| Compound | Case | Method | Remark | Harm. freq. [1/cm] |
|---|---|---|---|---|
| bare silicon (001) surface with a 2×1 reconstruction | band of the Si-H stretch of SiH bonded to C and two Si (one mode per cell) at the reacting site after the step SiH4(g) → SiH3* + H* (at the two atoms of one dimer (bare Si and bare C)), 2.4 nm² cell | DFT (PBEsol) | the product may have lower forms | 2076 |
| α-cristobalite SiO$_{2}$(101) surface with 4.9 single silanol groups per nm² | band of the bend of OH bonded to Si (the 2nd highest in wavenumber of 3 such; one mode per cell) at the reacting site after the step Mo(CO)6 → Mo(CO)5* + CO, 1.6 nm² cell | rev-vdW-DF2 | such values missed their lab check in r2SCAN+rVV10; the product may have lower forms | 870 |
| β-Si$_{3}$N$_{4}$(0001) with 6.0 NH$_{2}$/nm² and 6.0 NH/nm² | gain peak (mostly the scissor of NH2 bonded to Si) in the infrared difference spectrum (after less before, reacting groups only, field normal to the surface, 20 cm-1 line width) of the step Mo(CO)6 → Mo(CO)5* + CO, 1.5 nm² cell | r2SCAN+rVV10 | such values missed their lab check in r2SCAN+rVV10; the product may have lower forms | 1569 |